Calculated properties

1. rutile cell of 16 TiO2 formula units with 1 Ti replaced with Ba and 2 H inserted interstitially, lowest-energy configuration found, zero stress, space group P1: DFT-PBEsol (remark: not checked against measurements; the rutile cell is partly reconstructed; the rutile cell can't hold a distortion that may lower it) lowest zone-center optical phonon frequency of the 50-atom cell without LO-TO splitting 46 1/cm, highest long-wavelength optical phonon frequency (50-atom cell, no longitudinal-transverse splitting) 3314 1/cm
2. the gas-phase dissociative electron attachment e⁻ + RhCl(OH) → Rh(OH) + Cl⁻: ωB97M-V//ωB97X-D3(BJ) (remark: not checked against measurements) thermochemical threshold at 0 K -0.16 eV
3. Ar + Zn system (two neutral atoms in free space), lowest-lying state found, measured from the free-atom dissociation limit: scalar-relativistic r2SCAN (remark: not checked against measurements) pair potential V(r) at r = 1.8 Å 4.075 eV, pair potential V(r) at r = 2 Å 2.225 eV, pair potential V(r) at r = 2.2 Å 1.263 eV, pair potential V(r) at r = 2.4 Å 0.727 eV, pair potential V(r) at r = 2.6 Å 0.416 eV, pair potential V(r) at r = 2.8 Å 0.234 eV
4. anatase TiO2, N_O, charge 0, spin 1/2, about C2v symmetry, nucleus: O with 3 Ti at 1.92 to 1.99 Å, 3.12 Å from the atom with the most spin, mean of 2 alike: DFT-HSE06 (remark: this charge is never the stable one) principal component of A(¹⁷O) with the smallest absolute value 0.19 MHz, principal component of A(¹⁷O) with the second-largest magnitude 0.58 MHz, ¹⁷O HFC principal value Aii (greatest in magnitude) -4.03 MHz, core contribution to the ¹⁷O Fermi contact term 1.17 MHz
5. a-InGaZnO (In:Ga:Zn = 4:1:1), O atom (of a hydroxyl; neighbours Ga at 1.90 Å (which has 4 O), Zn at 2.10 Å (5 O); H at 0.977 Å; 0.98 Å from the defect) at interstitial H (charge -1; as a hydroxyl; nearest metals Ga at 2.3 Å, In at 2.4 Å, In at 2.6 Å, Zn at 2.7 Å and In at 2.7 Å): HSE06 on r2SCAN geometries (remark: such values missed their lab check; a learned potential made the glass; metals trap two of the electrons, and in HSE06 such forms are almost never as stable as charge +1) nuclear quadrupole coupling constant C_Q of ¹⁷O -5.96 MHz, quadrupolar asymmetry 0.58
6. gas-phase reaction e + SnBr3 → SnBr2 + Br⁺ + 2e: r2SCAN-D4//ωB97X-D3(BJ) (remark: not checked against measurements) thermochemical threshold at 0 K 13.45 eV
7. ligand-exchange pathway from Rh(CH2CHCH2)(CO)2 + Al(CH3)3 to Rh(CH3)(CO)2 + Al(CH2CHCH2)(CH3)2 in the gas phase: CCSD(T)//ωB97X-D3(BJ) (remark: not checked against measurements) enthalpy change from reactants to products at 298 K 165.0 kJ mol⁻¹
8. the intermediate in the aqueous oxidation of the Ga-As bond of Ga(OH)2(H2O)-AsH2 (a cluster model of GaAs) by H2O2, no further explicit waters, etchant at 1 mol/L, multistep oxidation; at this point: with the bond whole and a new group other than water on the metal: B3LYP-D4/C-PCM Ga–As_LG distance (LG: leaving group) 2.424 Å
9. a-InGaZnO4 cooled at a rate of 3 × 10¹² K/s, O atom (bonded to 1 In, 1 Ga and 1 Zn; 2.37 Å from the defect) at interstitial H (charge +1; as a hydroxyl; nearest metals Zn at 2.5 Å, Zn at 2.6 Å, In at 2.7 Å, Zn at 2.9 Å and Zn at 3.0 Å): HSE06 on r2SCAN geometries (remark: such values missed their lab check; a learned potential made the glass) nuclear quadrupole coupling constant C_Q of ¹⁷O 4.08 MHz
10. amorphous In-Ga-O with In:Ga = 1:1, O atom (bonded to 1 In and 3 Ga; 2.66 Å from the defect) at an O vacancy holding two H (charge 0; as two H on metals; the missing O was bonded to 1 In and 2 Ga; nearest metals Ga at 1.8 Å, In at 2.1 Å, Ga at 2.9 Å, Ga at 3.0 Å and Ga at 3.3 Å): LAK on r2SCAN geometries (remark: such values missed their lab check; a learned potential made the glass; includes a lasting rearrangement of the glass) nuclear quadrupole coupling constant C_Q of ¹⁷O 2.67 MHz
11. ferroelectric orthorhombic phase of ZrO2 with 12.5% Ge on cation sites, the dopants filling neighbouring cation layers perpendicular to [100] one after another, at zero stress, Zr28Ge4O64 supercell without domain walls, tensor axes: 1 long axis, 3 along P (P = 0 in fluorite): DFT-HSE06 (remark: not checked against measurements) elastic tensor component C11 310 GPa, elastic tensor component C22 377 GPa, elastic tensor component C33 381 GPa, elastic tensor component C23 135 GPa, elastic tensor component C13 95 GPa, elastic tensor component C12 131 GPa
12. α-cristobalite SiO2(101) terminated by 4.9 non-geminal single silanol groups per nm², reaction O-HfCl3* + H2O → O-HfCl2(OH)* + HCl (co-reactant's ligand exchange; following O-H* + HfCl4 → O-HfCl3* + HCl; the grafted Hf is bonded to one O and one OH of the surface), cell cross-section 1.63 nm² parallel to the surface: transition-state theory on r2SCAN+rVV10 (remark: this method missed its lab check on barriers; the products lie above the transition state) log10[k(400 °C)/s⁻¹], starting from the adsorbed state 6.9
13. Te_Cu substitutional defect at the Σ5(210)[001] STGB in fcc Cu, areal density of 1 Te per 0.14 nm² of interface, extension normal to the interface at 0 K, in-plane cell vectors frozen, 30-site bicrystal, minimum width 3.6 Å, interfaces 12 Å apart, strain relative to the Te-free bicrystal length, tensile stress positive: RPBE normal stress at 0% elongation -9.8 GPa, normal stress at 3% elongation -4.5 GPa, normal stress at 6% elongation -0.2 GPa, normal stress at 9% elongation 3.2 GPa, normal stress at 12% elongation 5.8 GPa, normal stress at 15% elongation 7.6 GPa
14. cyclic CH2CHCHCHCHCH adsorbed on the Mo(111) surface: r2SCAN+rVV10//rev-vdW-DF2 (remark: the same calculation in rev-vdW-DF2 missed its lab check) energy of formation from CH4(g) and H2(g) 5.05 eV
15. clean ruthenium (0001) surface, reaction Ru(EtCp)2 → C14H17Ru* + H* (by C-H scission; Ru(EtCp)2 = bis(ethylcyclopentadienyl)ruthenium) at a full inhibitor layer of diethyl sulfide (bound by Et2S → C2H5S* + C2H5*; 2.5 per nm²), less one molecule per cell,, cell footprint 1.57 nm²: r2SCAN+rVV10 (remark: an unconfirmed saddle; the inhibitors move aside, over an unknown barrier) Bader atomic charge of the Ru atom taking part in the reaction, at the transition state 0.11 e, Bader atomic charge of the C atom taking part in the reaction, at the transition state -0.27 e, Bader atomic charge of the H atom taking part in the reaction, at the transition state -0.01 e
16. a-Al2O3/ML-WSe2, model's 68 O atoms bonded to three Al in the amorphous Al2O3 in a stack: PBEsol on HSE06+D3(BJ) geometries (remark: atoms' shifts narrowly missed their lab check; one small model of the interface) mean O 1s chemical shift (initial state) from the average binding energy in the bulk-like region of the amorphous Al2O3 0.08 eV, minimum initial-state ΔBE(O 1s) vs. mean line in the a-Al2O3 interior -1.05 eV, max. initial-state O 1s BE shift (vs. mean BE inside the a-Al2O3) 1.23 eV